DFT results

At the HSE06 hybrid DFT level, Ta₂V in I4/mmm shows a ΘD (elastic) of 246.1 K.
At the r2SCAN meta-GGA level, Pd2PTe3 in P-3m1 shows a lowest optical-branch frequency at the BZ center (negative for an imaginary mode) of 67.12 1/cm.
At the PET-MAD-S 1.6 (machine-learned potential) level, K4Au4SnGe in C2 shows an E_f of -0.31 eV/atom.
At the r2SCAN meta-GGA level, Pd₂Ni₃In₂ in C2/m (shear strain of +1.5% between the [100] and [010] directions) shows an average DOS within approximately ±0.2 eV of the Fermi level of 0.668 states/eV per atom, a strain energy of 0.634 meV atom⁻¹ and a shear stress component of 0.956 GPa.
At the HSE06 hybrid DFT level, Sc3Cu4 in I4/mmm (-1.6% biaxial strain in the (001) plane) shows a calculated bandgap energy of 0.00 eV.
At the WC level, cubic boron arsenide in F4̄3m shows a conduction-band effective mass of 0.28 m_0.
According to GGA-PBEsol, ScFe₂Ga₄ in I4/mmm (pressure: 4 GPa) has an average DOS within approximately ±0.2 eV of the Fermi level of 0.602 states/eV per atom, a DOS spin polarization near EF of -6.37 %, a maximum local spin moment of 1.678 μB, a MCA energy (positive for easy-axis anisotropy) of -0.092 meV atom⁻¹, a uniaxial magnetocrystalline anisotropy constant Ku (positive for easy axis) of -1.080 MJ/m³ and an atomic orbital magnetic moment (most magnetic element) of 0.040 μB.
According to r2SCAN meta-GGA, In₃Al₃As₅Sb in P3m1 has a theoretical density of 4.794 g/cm³, an average nearest-neighbor distance of 2.547 Å, a unit-cell parameter a of 4.212 Å, a unit cell dimension c of 20.79 Å and an avg. NN distance at the As site (4 neighbors) of 2.567 Å.
At the DFT-LDA level, ordered Hf₀.₂₅Zr₀.₅Ti₀.₂₅Te₂ in P2/m shows a calculated bandgap energy of 0.00 eV.
At the GGA-PBEsol level, Fe₄Pt₅Ni in P4/mmm (pressure: 1.5 GPa) shows a V/N of 13.2 Å^3/atom.
According to WC, MgCdSe2 in P-3m1 has a calculated smallest valence-to-conduction band gap at the same k-point of 0.624 eV.
At the HSE06 hybrid DFT level, NaScSSe in R3m shows a calculated smallest valence-to-conduction band gap at the same k-point of 3.240 eV.